Computed values

cubic K2FeO6I [Fm-3m, cubic], neutral helium interstitial, 40 atoms per supercell by r2SCAN+rVV10 (remark: not the ground state) => net spin moment of the cell 20 μB, largest spin moment on one atom 4.027 μB
Bi2Fe4SO8 [Pm], middle pair by r2SCAN+rVV10 (remark: not the ground state) => net spin moment of the cell 40 μB, largest spin moment on one atom 4.075 μB
monoclinic LiBaBO3 [P21/c, monoclinic], germanium-for-boron substitution, substitution level 1/8 by DFT (PBEsol) => net spin moment of the cell 1 μB, largest spin moment on one atom 0.123 μB
CuO [P42/mmc], Mo substituting for Cu, 1 in 16 by r2SCAN meta-GGA (remark: doubtful: the cells may be in different spin or electronic states, so their differences needn't come from the stated change) => net spin moment of the cell 2.26 μB
trigonal Zn8S3Se3Te2 [P3m1, trigonal], arsenic-for-tellurium substitution (site 1 of 2), substitution level 1/6 by r2SCAN+D3(BJ)-ATM (remark: doubtful) => net spin moment of the cell 0.047 μB, largest spin moment on one atom 0.032 μB
tetragonal Ag4SSe [P4mm, tetragonal], lead-for-silver substitution, substitution level 1/16 by DFT-LDA (remark: doubtful: the moment doesn't fit the electron count, so bands are partly filled on this k-mesh) => net spin moment of the cell 0.501 μB, largest spin moment on one atom 0.070 μB
orthorhombic magnesium silicon nitride [Pna21, orthorhombic], yttrium-for-magnesium substitution, substitution level 1/8 by MGGAC => net spin moment of the cell 1.004 μB, largest spin moment on one atom 0.487 μB
monoclinic Ba2V3O9 [P21, monoclinic], hafnium-for-vanadium substitution (site 3 of 3), substitution level 1/6 by r2SCAN+rVV10 => net spin moment of the cell 1 μB